{"formula": "bilayer of HfSSe (S-Hf-Se from the bottom) in AbC BcA stacking", "case": "bottom-up stacking notation, uppercase anions", "xc": "HSE06-D3(BJ) on r2SCAN+rVV10 geometries", "remark": "not checked against measurements; sensitive to the layer spacing, which this method didn't relax", "E_rel (reference: AbC AbC stacking) [meV per unit cell]": 32.53}
{"formula": "HfSSe/SnS2 heterobilayer (HfSSe on top, ordered Se-Hf-S from the bottom) at the midpoint between the AbC AbC and AbC BcA stackings", "case": "bottom-up stacking notation, uppercase anions, strained into a commensurate 1×1 cell", "xc": "rev-vdW-DF2", "remark": "not checked against measurements; sensitive to the choice of valence shells", "E_rel (reference: AbC AbC stacking) [meV per unit cell]": 24.98, "interlayer spacing d (between the facing atomic planes) [Å]": 3.130}
{"formula": "a parallel bilayer of CdI2-type CaCl2 midway between AbC AbC and AbC BcA stacking", "case": "sites lettered from the bottom, anions in capitals", "xc": "rev-vdW-DF2", "remark": "not checked against measurements", "E_rel (reference: AbC AbC stacking) [meV per unit cell]": 9.60, "interlayer spacing d (between the facing atomic planes) [Å]": 3.095}
{"formula": "ZrSSe/PtSe2 heterobilayer (ZrSSe on top, ordered S-Zr-Se from the bottom) at the midpoint between the AbC AbC and AbC BcA stackings", "case": "bottom-up stacking notation, uppercase anions, strained into a commensurate 1×1 cell", "xc": "optB86b-vdW", "remark": "not checked against measurements; sensitive to the choice of valence shells", "E_rel (reference: AbC AbC stacking) [meV per unit cell]": 30.53, "interlayer spacing d (between the facing atomic planes) [Å]": 3.070}
{"formula": "a parallel bilayer of CdI2-type PbCl2 midway between AbC AbC and AbC BcA stacking", "case": "sites lettered from the bottom, anions in capitals", "xc": "LDA", "remark": "not checked against measurements", "E_rel (reference: AbC AbC stacking) [meV per unit cell]": 15.87, "interlayer spacing d (between the facing atomic planes) [Å]": 2.762}
{"formula": "bilayer of BiTeCl (Cl-Bi-Te from the bottom) on BiTeCl (Te-Bi-Cl from the bottom) in AbC CaB stacking", "case": "bottom-up stacking notation, uppercase anions", "xc": "optB86b-vdW", "remark": "not checked against measurements; sensitive to the choice of valence shells", "E_rel (reference: AbC AbC stacking) [meV per unit cell]": 94.24, "interlayer spacing d (between the facing atomic planes) [Å]": 3.554}
{"formula": "parallel bilayer of MgBr2 in AbC CaB stacking", "case": "bottom-up stacking notation, uppercase anions", "xc": "rev-vdW-DF2", "remark": "not checked against measurements; sensitive to the choice of valence shells", "E_rel (reference: AbC AbC stacking) [meV per unit cell]": 52.67, "interlayer spacing d (between the facing atomic planes) [Å]": 3.825}
{"formula": "a bilayer of PtSSe (Se-Pt-S from the bottom) on PtSSe (S-Pt-Se from the bottom) with its upper layer shifted 7/12 of the cell's long diagonal from AbC CaB stacking", "case": "sites lettered from the bottom, anions in capitals, AbC AbC is at 1/3", "xc": "r2SCAN+rVV10", "remark": "not checked against measurements", "E_rel (reference: AbC AbC stacking) [meV per unit cell]": 9.00, "interlayer spacing d (between the facing atomic planes) [Å]": 3.258}
{"formula": "a bilayer of HfSSe (Se-Hf-S from the bottom) on ZrS2 in AbC CaB stacking", "case": "sites lettered from the bottom, anions in capitals, strained to a common lattice", "xc": "rev-vdW-DF2", "remark": "not checked against measurements; sensitive to the choice of valence shells", "E_rel (reference: AbC AbC stacking) [meV per unit cell]": 80.79, "interlayer spacing d (between the facing atomic planes) [Å]": 3.543}
{"formula": "a bilayer of ZrSSe (S-Zr-Se from the bottom) on ZrSe2 with its upper layer shifted 7/12 of the cell's long diagonal from AbC CaB stacking", "case": "sites lettered from the bottom, anions in capitals, strained to a common lattice, AbC AbC is at 1/3", "xc": "r2SCAN+rVV10", "remark": "not checked against measurements", "E_rel (reference: AbC AbC stacking) [meV per unit cell]": 27.32, "interlayer spacing d (between the facing atomic planes) [Å]": 3.212, "potential step ΔV (upper minus lower vacuum) [mV]": -107.1}